r2SCAN run on NiRuScZn [F4̄3m, #216] finished: colour CIELAB (L*) = 77, colour CIELAB (a*) = 5, colour CIELAB (b*) = 3, colour CIELAB (C*) = 6
r2SCAN run on BaSr [Cmmm, #65] finished: colour CIELAB (L*) = 79, colour CIELAB (a*) = -2, colour CIELAB (b*) = 6, colour CIELAB (C*) = 6
r2SCAN run on La₂Pd₃Zn₅ [Ibam, #72] finished: colour CIELAB (L*) = 83, colour CIELAB (a*) = -1, colour CIELAB (b*) = 9, colour CIELAB (C*) = 9
r2SCAN run on Al₉Co₃Sc₂ [Cmcm, #63] finished: colour CIELAB (L*) = 77, colour CIELAB (a*) = 0.00, colour CIELAB (b*) = -1, colour CIELAB (C*) = 1
r2SCAN run on Y2NiPtSi4 [Amm2] finished: colour CIELAB (L*) = 75, colour CIELAB (a*) = 0.00, colour CIELAB (b*) = 4, colour CIELAB (C*) = 4
r2SCAN run on In₆Ni₆Sr [Immm, #71] finished: colour CIELAB (L*) = 77, colour CIELAB (a*) = 4, colour CIELAB (b*) = 3, colour CIELAB (C*) = 5
r2SCAN run on LaRhCuGaSn [P4/nmm] finished: colour CIELAB (L*) = 78, colour CIELAB (a*) = 1, colour CIELAB (b*) = 9, colour CIELAB (C*) = 9
r2SCAN run on La₂PdRu [P4/mmm, #123] finished: colour CIELAB (L*) = 80, colour CIELAB (a*) = -2, colour CIELAB (b*) = 4, colour CIELAB (C*) = 4
r2SCAN run on As₂Ni₇Zn [I4/mmm, #139] finished: colour CIELAB (L*) = 82, colour CIELAB (a*) = 0.00, colour CIELAB (b*) = 7, colour CIELAB (C*) = 7
r2SCAN run on CaIrPt [Imma] finished: colour CIELAB (L*) = 84, colour CIELAB (a*) = 4, colour CIELAB (b*) = 0.00, colour CIELAB (C*) = 4
r²SCAN+rVV10 run on Bi4AuTe7 [P-3m1] finished: colour CIELAB (L*) = 85, colour CIELAB (a*) = 0.00, colour CIELAB (b*) = -4, colour CIELAB (C*) = 4
r2SCAN run on CaPt2 [P63/mmc] finished: colour CIELAB (L*) = 78, colour CIELAB (a*) = 3, colour CIELAB (b*) = 4, colour CIELAB (C*) = 5